DFT results

With HSE06, we obtain for KInSe [Cmcm, No. 63] a computed band-gap energy of 0.45 eV.
With vdW-DF2, we obtain for K4ZnSb2 [R-3m, No. 166] a min. optical phonon freq. at Γ (imag. as negative) of 23.60 cm-1.
With HSE06, we obtain for SrHfIrAl [F-43m, No. 216] a computed lowest direct band-gap energy E_dir of 1.849 eV and a m_h* (harmonic average over directions) of 0.358 mₑ.
With r2SCAN, we obtain for ordered In0.2Ga0.8N [Imm2, No. 44] a ρ of 6.317 g cm⁻³, an average distance from each atom to its closest neighbor of 1.966 Å, a unit cell dimension a of 3.246 Å, a cell parameter along the b axis of 16.32 Å, a cell length c of 4.602 Å and a Ga-site bond length averaged over the 4 nearest neighbours of 1.961 Å.
Calculations on Na2RbPS4 [I-42m, No. 121] with PET-OMat-S (machine-learned potential) yield a second-order elastic constant C44 of 10.42 GPa, a ν_VRH of 0.297, a longitudinal sound speed in the polycrystalline material of 3.941 km/s, a polycrystalline shear wave velocity of 2.117 km/s and a Θ_D (elastic) of 235.4 K.
Calculations on CsRbHOCl [P1, No. 1] (biaxial ε_∥ = +0.75%, (001) plane) with PBEsol yield an energy relative to the unstrained structure of 0.319 meV/atom and an average in-plane stress (tensile positive) of 0.257 GPa.
With PET-OMat-S (machine-learned potential), we obtain for V2B [I4/mcm] a volume of 10.6 Å^3/atom.
With r²SCAN+rVV10, we obtain for WRuCoNi [Pmmm, No. 47] a volume of 12.4 Å^3/atom.
Calculations on In2AlP3 [P-3m1, No. 164] (under biaxial strain of -3% in the (0001) plane, other dimensions fixed) with PBEsol yield a computed band-gap energy of 0.00 eV.
With HSE06, we obtain for SrAg2GaZn [Imm2, No. 44] a near-Fermi-level density of states (DOS, window half-width ≈ 0.2 eV) of 0.371 states/eV per atom.
Calculations on ScInSe2 [P63/mmc, No. 194] (biaxial ε_∥ = +2%, (0001) plane) with r2SCAN yield a computed band-gap energy of 0.36 eV.
Calculations on Sr2PbSiCl2 [C2/c] with PET-MAD-S 1.6 (machine-learned potential) yield a G_Hill of 11.75 GPa, a VRH-averaged elastic modulus E of 30.90 GPa, a highest zone-center phonon frequency of the computed cell of 337.2 cm-1, a ν_VRH of 0.315, a longitudinal sound speed in the polycrystalline material of 3.202 km/s and a polycrystalline shear wave velocity of 1.663 km/s.
Calculations on ordered Ba0.5Sr1.5MgAs2 [Cm, No. 8] (with the lattice vectors of BaSr3Mg2P4) with HSE06 yield a computed band-gap energy of 1.71 eV.
Calculations on Sr2C3 [Pnnm] with PBEsol+D3(BJ) yield a m_h* (harmonic average over directions) of 1.437 mₑ.
With GAM, we obtain for CaZn2In [P4/mmm, No. 123] a volume of 22.8 Å^3/atom.
Calculations on InGa5As3Sb3 [P3m1] (+2.4% biaxial strain in the (0001) plane) with N12 yield an energy relative to the unstrained structure of 10.55 meV/atom and an average in-plane stress (tensile positive) of 2.669 GPa.